Computed values

r2SCAN gives Sc2CoZn in P4/mmm a modulus of rigidity of 53 GPa and an elastic modulus of 132 GPa.

HSE06 gives AgZn2AlS4 in I-42m a calculated band-gap energy of 3.09 eV.

r2SCAN predicts that Ti4C3Sb in R-3m has a calculated band-gap energy of 0.00 eV.

r²SCAN+rVV10 predicts that ordered InAs0.5P0.5 in P-4m2 has a formation energy of -0.35 eV per atom.

r²SCAN+U predicts that K2Mo3O10 in C2/c has a modulus of rigidity of 10 GPa and an elastic modulus of 27 GPa.

HSE06 with spin-orbit coupling gives Cu2MgIn2S5 in Cm a difference between the direct and fundamental band gaps (HSE06+SOC) of 0.00 eV and a SOC-induced band gap narrowing (HSE06) of 0.00 eV.

AFQMC on cohesion (against r²SCAN) gives zincblende aluminum phosphide in F-43m an AFQMC correction to E_coh of 0.08 eV per atom.

r2SCAN predicts that GaAl(PO4)2 in C2 has a formation energy of -2.58 eV per atom.